* CuAl (Pm-3m, cubic), biaxial ε∥ = +0.8%, (001) plane: PET-OMat-S (machine-learned potential) strain energy -0.073 meV/atom, average in-plane stress (tensile positive) -0.126 GPa
* rock-salt indium(II) selenide (Fm-3m, cubic), uniaxial strain ε = +3% along [001]: PET-OMAD-S (machine-learned potential) strain energy 3.811 meV/atom, σ_uniaxial (tensile > 0) 1.569 GPa
* TiTa4 (R-3m, rhombohedral), biaxial ε∥ = -1.2%, (0001) plane: EAM (force field) strain energy 4.939 meV/atom, average in-plane stress (tensile positive) -3.723 GPa
* half-Heusler TiPtGe (F-43m, cubic), biaxial ε∥ = +3%, (110) plane: optB86b-vdW strain energy 23.55 meV/atom, average in-plane stress (tensile positive) 6.777 GPa
* KTlS3 (Cmc21, orthorhombic), sheared by +2.25% between the [001] and [010] axes: DFT (PBEsol) strain energy 0.357 meV/atom, shear stress 0.200 GPa
* Ca2AuO2Br (R-3m, rhombohedral), biaxial ε∥ = -1.5%, (0001) plane: DFT-LDA strain energy 3.639 meV/atom, average in-plane stress (tensile positive) -2.126 GPa
* Sn2As2Te5 (P-3m1, trigonal), biaxial ε∥ = -1%, (0001) plane: r²SCAN+rVV10 strain energy 1.563 meV/atom, average in-plane stress (tensile positive) -0.853 GPa
* LaBiAl2O6 (Imm2, orthorhombic), uniaxial strain ε = -3% along [100]: SevenNet-0 (machine-learned potential) strain energy 7.986 meV/atom, σ_uniaxial (tensile > 0) -7.726 GPa
* ordered Sc0.75Al0.25N (Pm-3m, cubic), biaxial ε∥ = +4.5%, (001) plane: DFT (PBEsol) strain energy 52.18 meV/atom, average in-plane stress (tensile positive) 16.00 GPa
* Zn4AsPN6 (Cm), -1% biaxial strain in the (010) plane: PET-OMAD-S (machine-learned potential) strain energy 2.312 meV/atom, average in-plane stress (tensile positive) -3.345 GPa
* chalcopyrite CuInS2 (I-42d), -1.5% biaxial strain in the (001) plane: PET-MAD-S 1.6 (machine-learned potential) strain energy 1.780 meV/atom, average in-plane stress (tensile positive) -0.913 GPa
* PbGe3Si (Imm2, orthorhombic), uniaxial strain ε = -3% along [010]: PET-MAD-S 1.6 (machine-learned potential) strain energy 5.993 meV/atom, σ_uniaxial (tensile > 0) -2.494 GPa
* InGa3P2Sb2 (R3m, rhombohedral), sheared by +4.5% between the [11-20] and [1-100] axes: DFT (r2SCAN) strain energy 5.627 meV/atom, shear stress 1.586 GPa
* SrO2 (strontium dioxide) (Cmcm, orthorhombic), uniaxial strain ε = +1.5% along [001]: PET-MAD-S 1.6 (machine-learned potential) (remark: doubtful: it relaxed to a cell whose proportions differ from the given one's by over 8%) strain energy 1.918 meV/atom, σ_uniaxial (tensile > 0) 2.350 GPa
* perovskite lanthanum indium oxide, uniaxial strain ε = -0.75% along [100]: DFT (r2SCAN) strain energy 0.393 meV/atom, σ_uniaxial (tensile > 0) -1.190 GPa
* quartz-type germanium oxide, uniaxial strain ε = +1.6% along [1-100]: DFT (r2SCAN) strain energy 0.540 meV/atom, σ_uniaxial (tensile > 0) 0.802 GPa